First-principles data

W(C6H6)2(g) + 6 H2O2(g) → W(s) + C6H6(g) + 6 CO2(g) + 9 H2(g)
functional: r2SCAN+rVV10//rev-vdW-DF2
remark: this method missed its lab check, putting depositions too far uphill
E_elec(products) − E_elec(reactants): -17.68 eV
Gibbs free energy of reaction at 200 °C and 1 bar partial pressure of each gas: -24.50 eV
Gibbs free energy of reaction at 300 °C and 1 bar partial pressure of each gas: -25.58 eV
Gibbs free energy of reaction at 400 °C and 1 bar partial pressure of each gas: -26.67 eV

model structure 3 for the SiO2-on-Si(001) system, Si atom (bonded to 1 H at 1.49 Å and 3 Si at 2.31 to 2.33 Å; bonded to the added H; 2.1 Å into the Si from the interface) at a Si vacancy with added H (charge 0; spin moment 1 μB; 3.0 Å into the Si from the interface) in a stack
functional: r2SCAN ΔSCF on HSE06 geometries
remark: atoms' shifts narrowly missed their lab check; one small model of the interface; the mean of any spin-split line; atoms move off their sites; the frozen core made Si's shifts 12% too large in test molecules
ΔBE(Si 2p) vs. the interior mean of defect-free Si: -0.15 eV

Pmc2₁ MgZnO2 with an Ce-for-Mg substitution level of 3.12% (6.6×10²⁰ cm⁻³), ordered alloy, periodic array of neutral dopants, at the undoped r2SCAN lattice, no spin-orbit coupling
functional: TASK on r2SCAN geometries
remark: not checked against measurements
mean energy of the second-lowest majority-spin Ce f level in the conduction band (above the valence band edge): 4.49 eV
bottom of the second-lowest majority-spin Ce f level in the conduction band (above the valence band edge): 4.35 eV
top of the second-lowest majority-spin Ce f level in the conduction band (above the valence band edge): 4.53 eV
filling of the second-lowest majority-spin Ce f level in the conduction band: 4.0 %
share on Ce of the second-lowest majority-spin Ce f level in the conduction band: 52 %

(101) surface of α-cristobalite SiO2 with 4.9 Q³ silanols per nm², reaction O-SiH3* + MeOH → O-SiH2(OMe)* + H2 (co-reactant's ligand exchange; following O-H* + SiH3(NiPr2) → O-SiH3* + HNiPr2; the grafted Si is bonded to one O of the surface), 1.63 nm² cell
functional: HSE06-D3(BJ)//r2SCAN+rVV10 with a CCSD(T) cluster correction
remark: r2SCAN+rVV10 missed its lab check on barriers; a higher saddle may lie on the way
forward barrier from the adsorbed state: 1.69 eV
barrier height measured from the separated reactants: 0.94 eV
backward activation energy from the adsorbed product complex: 2.29 eV

a free-standing (100) film of 8 cation layers cut from polar orthorhombic (Pmn21) HfO2, indexed on a 3.4 × 5.1 × 3.8 Å cell, with 3 H2O taken up on each face per 39 Å² cell
functional: one-shot HSE06 on r2SCAN+rVV10 orbitals and geometries
remark: this method missed its lab check; sensitive to the arrangement of H; the k-mesh can miss a band edge
IP (bulk VBM, average of both sides): 6.74 eV

InGaZnO4 [P2/m], vacancy of In next to interstitial H, with its cations ordered, on the In site with 6 O neighbours at a mean 2.19 Å, net spin 1 μB at charge +1 and 0 μB at charge 0
functional: HSE06 + one-dimensional multiphonon theory
remark: one charge is never the lowest (negative U); near or past the s-wave limit, so it only shows fast capture; such values missed their lab check badly, and real capture can be far faster
direct non-radiative multiphonon capture cross-section for holes at 300 K, defect initially in charge state 0: 4.2e-14 cm²
direct non-radiative multiphonon capture cross-section for holes at 150 K, defect initially in charge state 0: 6.9e-14 cm²
direct non-radiative multiphonon capture cross-section for holes at 450 K, defect initially in charge state 0: 3e-14 cm²
hole capture coefficient Cp at 300 K by direct multiphonon capture, initial charge state 0: 3.4e-07 cm³/s
activation energy of the hole capture cross section near 300 K for charge state 0: -0.02 eV

Si3N4/Al0.25Ga0.75N stack with interfaces on the polar Al0.25Ga0.75N faces, N atom (bonded to 1 H at 1.02 Å, 1 Si at 1.71 Å and 1 Ga at 1.89 Å; 3.9 Å from the defect's centre; 1.2 Å into the amorphous Si3N4 from the interface at the metal face (0001) of Al0.25Ga0.75N) at interstitial H (charge -1; 0.9 Å into the amorphous Si3N4 from the interface at the metal face (0001) of Al0.25Ga0.75N) in a stack
functional: HSE06 ΔSCF
remark: atoms' shifts narrowly missed their lab check; one small model of the interface; a bond of the stack has broken; includes this model's interface dipole
EB(N 1s) − ⟨EB⟩(N 1s inside defect-free Al0.25Ga0.75N): -1.28 eV

amorphous Ga-Zn oxide (Ga:Zn = 1:2), Zn atom (bonded to 5 O; 3.82 Å from the defect) at an O vacancy holding one H (charge +1; as H on metal; the missing O was bonded to 1 Ga and 3 Zn; nearest metals Ga at 1.8 Å, Zn at 2.3 Å, Zn at 2.4 Å, Zn at 2.5 Å and Zn at 3.6 Å)
functional: LAK on r2SCAN geometries
remark: such values missed their lab check; a learned potential made the glass
QCC C_Q for Zn-67: 18.0 MHz

LaF3(0001), ligand transfer F* + HI → I* + HF, which hands I to a top La atom (originally bonded to 9 F), 1.33 nm² cell
functional: RPBE//r2SCAN+rVV10
remark: not checked against measurements
energy of the lowest-energy bound state located relative to the separated reactants: -0.09 eV

bare (111) surface of Cu2O, etch step *Cu + *OH + HCl(g) → *Cu-Cl + H2O(g) (HCl turning OH into H2O; once the site has reacted with 1 HCl), 1.24 nm² cell
functional: rev-vdW-DF2//r2SCAN+rVV10
remark: not checked against measurements; a barrierless path may exist; a higher saddle may lie on the way; other bonds change too; the saddle covers only a later part of the step; the surface is metastable, as it has a lower form
forward barrier from the adsorbed state: 0.00 eV
energy of the transition state with respect to the infinitely separated reactants: -0.41 eV
effective barrier (largest energy rise from an earlier to a later state along the pathway, including desorption): 0.28 eV

In-Zn-O in the amorphous phase (In:Zn at. ratio 1:2), O atom (neighbours Zn at 1.95 Å (which has 4 O), Zn at 1.99 Å (4 O), Zn at 2.06 Å (4 O), In at 2.22 Å (4 O); 2.88 Å from the defect) at an O vacancy with one H 3.9 Å away (charge 0; as H on metal; the missing O was bonded to 1 In and 3 Zn; the metals nearest to the vacant site are In at 1.9 Å, Zn at 1.9 Å, In at 2.4 Å, In at 2.6 Å and Zn at 3.2 Å)
functional: HSE06 on r2SCAN geometries
remark: a learned potential made the glass; it may ionize in a larger cell; this form is never the stable one in HSE06
integrated s spin density within the atom's PAW sphere: 0.006 electrons
p-projected spin density integrated over the atomic PAW sphere: 0.047 electrons

reaction Si2Cl6* → 2 SiCl3* on Si-terminated CoSi2(111) precovered with 2.7 Me-amd per nm², 1.49 nm² cell, Me-amd: N,N'-dimethylacetamidinate
functional: harmonic transition-state theory on rev-vdW-DF2
remark: this method missed its lab check on clean surfaces' barriers; the layer has a lower arrangement that the search missed; the barrier may be too low, as DFT didn't follow the whole path; may be too fast, as any rise to the separated fragments isn't counted
log10 kf(200 °C) in s⁻¹: 6.3
log10 kf(300 °C) in s⁻¹: 7.7
log10 kf(400 °C) in s⁻¹: 8.6
log10 of the reactive uptake coefficient at 300 °C, excluding site blocking by the layer: -4.4

diffusion of Nb through the fcc Ir lattice
functional: RPBE
remark: the same calculation in r2SCAN missed its lab check
Qd, including any defect formation: 4.10 eV

tetragonal SrTiO3 [I4/mcm], Co on Ti's site, charge 0, spin 1/2, about C1 symmetry, nucleus: Sr with 12 O at 2.68 to 2.83 Å, 3.33 Å from the atom with the most spin
functional: r2SCAN on HSE06 geometries
remark: some of the distortion may be the host's own
⁸⁷Sr quadrupolar coupling constant CQ: -4.47 MHz
∫(ρ↑ − ρ↓) dV over the atom's Voronoi cell: 0.002 electrons

cleavage of Si3H8* into SiH3SiH2SiH2* and H* on the (100) face of Co/Si-terminated CoSi predosed with 0.6 iPr-dad per square nanometre, 1.56 nm² cell, iPr-dad: 1,4-diisopropyl-1,4-diazabutadiene
functional: rev-vdW-DF2
remark: this method missed its lab check on clean surfaces' barriers; an adsorbed state may be short-lived
activation energy of the reverse reaction from the separately adsorbed products: 0.89 eV

In-Zn-O in the amorphous phase (In:Zn at. ratio 1:3), O atom (bonded to 2 In and 2 Zn; 3.21 Å from the defect) at an O vacancy holding one H (charge -1; as H on metal; the missing O was bonded to 1 In and 3 Zn; nearest metals Zn at 1.9 Å, Zn at 2.1 Å, Zn at 2.1 Å, In at 2.2 Å and Zn at 3.1 Å)
functional: HSE06 on r2SCAN geometries
remark: such values missed their lab check; a learned potential made the glass; it may ionize in a larger cell; metals trap two of the electrons, and in HSE06 such forms are almost never as stable as charge +1
¹⁷O C_Q: 3.37 MHz

reaction Cu(P(CH3)3)(acac)* → Cu(P(CH3)3)* + acac* on Al-terminated θ-CuAl2(001) precovered with 10.9 Al per nm², 1.83 nm² cell, acac: acetylacetonate
functional: harmonic transition-state theory on rev-vdW-DF2
remark: this method missed its lab check on clean surfaces' barriers; the surface itself rearranges; the layer rearranges into a higher form than its reference, and a lower one may exist; the saddle has no imaginary mode on a rigid slab; an earlier saddle may be higher
log10 of the reverse rate constant in s⁻¹ at 300 °C, per site at unit coverages: 0.2

antipolar orthorhombic (Pbca) ZrO2 with Lu on 6.25% of the cation sites and compensating vacancies on 1.56% of the O sites, clamped to the polar phase's (111) plane at -2% biaxial strain, in its own lowest orientation, one quasi-random Zr30Lu2O63 cell
functional: DFT-LDA
remark: not checked against measurements
minimum pseudocubic lattice parameter: 4.963 Å
intermediate pseudocubic lattice constant: 5.023 Å
longest pseudocubic lattice parameter: 5.174 Å

CuAu-I Ga0.5Al0.5As, silicon at an interstitial site, an ordered alloy
functional: r2SCAN meta-GGA
minimum Si–Ga interatomic distance in charge state -1: 2.30 Å
minimum Si–Ga interatomic distance in charge state -2: 2.27 Å

amorphous In-Ga oxide (In:Ga = 2:1), O atom (bonded to 1 In and 2 Ga; 2.67 Å from the defect) at interstitial H (charge +1; as a hydroxyl; nearest metals In at 2.3 Å, In at 2.6 Å, In at 2.7 Å, In at 2.7 Å and Ga at 3.0 Å)
functional: r2SCAN meta-GGA
remark: such values missed their lab check; a learned potential made the glass
¹⁷O C_Q: 5.65 MHz
quadrupolar asymmetry: 0.15

bare GaN(10-10), C atom (bonded to 2 H, C and Al; one of 2 alike) of intact adsorbed AlEt3, coverage 1.01 per nm²
functional: PBEsol ΔSCF on r2SCAN+rVV10 geometries
remark: not checked against measurements; at best metastable, as a reacted form is lower
C 1s core-level shift vs. C bonded to 2 H, C and Al in gas-phase Al(C2H5)3: -0.83 eV

Si(111), with one Cl on each top Si atom, one impact of a neutral 25 eV Ar atom, incident along the normal, aimed at a point 0.1 Å from the highest Si atom, on a line that passes 0.10 Å from Cl 2.1 Å above the top and 0.10 Å from Si at the top, slab at 0 K, depths below the host's highest atom, negative above it
functional: r2SCAN molecular dynamics
remark: one trajectory, not a mean
instantaneous depth of the bombarding particle 1.2 fs into the trajectory: -5.73 Å
instantaneous depth of the bombarding particle 7.1 fs into the trajectory: -5.08 Å
instantaneous depth of the bombarding particle 13 fs into the trajectory: -4.44 Å
instantaneous depth of the bombarding particle 19.3 fs into the trajectory: -3.79 Å
instantaneous depth of the bombarding particle 24.1 fs into the trajectory: -3.43 Å
instantaneous depth of the bombarding particle 39.1 fs into the trajectory: -3.28 Å

reaction Ru(acac)2(CO)2* + O* → Ru(CH3C(O)CHC(CH2)O)(acac)(CO)2* + OH* on Ru(0001) precovered with 7.5 O per nm², 1.59 nm² cell, acac: acetylacetonate
functional: optB88-vdW//rev-vdW-DF2
remark: the same calculation in rev-vdW-DF2 missed its lab check on clean surfaces' barriers; the clean surface's cell may differ in width
change in transition-state energy from the clean surface, with both energies relative to the gas: 1.51 eV

six-coordinate site of α-AlF3(01-12), ligand transfer F* + AlCl2(CH3) → Cl* + AlFCl(CH3), which hands Cl to a top Al atom (originally bonded to 6 F), 1.92 nm² cell
functional: r2SCAN+rVV10
d(Cl–Al) of the new bond in the product: 2.14 Å

4-atom In cluster on the bare NiAl(110) surface, unreacted with the surface
functional: r2SCAN+rVV10
remark: this method missed its lab check
relative energy of the upright or heaped isomer with respect to the flat-lying isomer: 0.67 eV

otherwise H-covered Ge(001)-2×1, reaction SnCl2(g) → SnCl2* (addition to dangling bonds; the Sn atom bridges the two sites) at the two atoms of one dimer (bare Ge and bare Ge), 2.56 nm² cell
functional: rev-vdW-DF2//r2SCAN+rVV10
remark: not checked against measurements; one of the step's bonds has already formed
adsorption energy before reaction (negative if bound): -1.55 eV

reaction of Si(NH2)3-N(SiH3)2 (cluster model of silicon nitride) with H2O2 in water that cleaves the Si-N bond of the cluster while leaving the O-O bond of H2O2 intact, 3 further explicit waters, etchant at 1 mol/L, associative path
functional: PBE0-D3(BJ)/SMD//B3LYP-D4
remark: this method missed its lab check
G(reactant complex) − G(separated reactants) at 25 °C: 4.1 kJ/mol
ΔG_TS1 relative to the sum of the isolated reactants (Si–O bond making, T = 25 °C): 54.4 kJ/mol
Gibbs free energy of the first intermediate (adduct) relative to the separated reactants at 25 °C: -2.8 kJ/mol
free energy of the hydrogen-transfer transition state TS2 with respect to the isolated reactants at 25 °C: 11.1 kJ/mol
Gibbs free energy of the second intermediate (adduct) relative to the separated reactants at 25 °C: -1.5 kJ/mol
ΔG(25 °C) for separated reactants → TS3 (H transfer accompanying Si–O formation): 42.2 kJ/mol

the gas-phase oxidative addition Ir(CH2CHCH2)(CO)3 + CH3OH → IrH(CH2CHCH2)(CH3O)(CO)3
functional: transition-state theory with Eckart tunneling on ωB97M-V//ωB97X-D3(BJ)
remark: this method missed its lab check on rates; may be far slower at low pressure
log10 of the ratio of reaction rate to collision rate at 100 °C in the high-pressure limit: -31.0
log10 of the ratio of reaction rate to collision rate at 200 °C in the high-pressure limit: -25.6
log10 of the ratio of reaction rate to collision rate at 300 °C in the high-pressure limit: -22.0
log10 of the ratio of reaction rate to collision rate at 400 °C in the high-pressure limit: -19.4

cubic ordered Ga0.25Al0.75P [#215], substitutional iridium impurity at the aluminum site, an ordered alloy
functional: r2SCAN with HSE06 band edges
max. stable charge state q: 2 e

clean Pt(111), reaction MoF6 → MoF5* + F* (dissociative adsorption), 1.07 nm² cell
functional: r2SCAN+rVV10
remark: a structure isn't fully relaxed; its electronic state is in doubt
zero-point vibrational energy (ZPVE) correction to the adsorption energy of the reactant before it reacts: -0.01 eV

a-In–Ga–Zn–O with cation ratio In:Ga:Zn = 3:1:2, O atom (of a hydroxyl; neighbours Zn at 1.88 Å (which has 4 O), Zn at 1.97 Å (5 O); H at 0.972 Å; 0.97 Å from the defect) at interstitial H (charge +1; as a hydroxyl; nearest metals Zn at 2.3 Å, Zn at 2.5 Å, Zn at 2.8 Å, Ga at 3.1 Å and Zn at 3.1 Å)
functional: r2SCAN with half a core hole
remark: such values missed their lab check; a learned potential made the glass
O K-edge XAS onset shift vs. the same atom in the defect-free structure: 2.55 eV
O K-edge XAS spectral centroid relative to that of the same atom in the absence of the defect: 1.75 eV

Ti54Al36C10 (amorphous), melt-quenched, atoms at rest
functional: PBEsol + Kubo-Greenwood
remark: the same calculation in r2SCAN missed its lab check on glasses; some light atoms bonded to each other; a learned potential made the glass
ρ0: 199 μΩ-cm